When Ag6AuGe (Amm2) is calculated with DFT-r2SCAN, the interband part of Im ε(ω) at a photon energy of 0.5 eV is 135, the interband part of Im ε(ω) at a photon energy of 0.75 eV is 91, the interband part of Im ε(ω) at a photon energy of 1 eV is 51, the interband part of Im ε(ω) at a photon energy of 1.25 eV is 36, the interband part of Im ε(ω) at a photon energy of 1.5 eV is 26 and the interband part of Im ε(ω) at a photon energy of 2 eV is 13.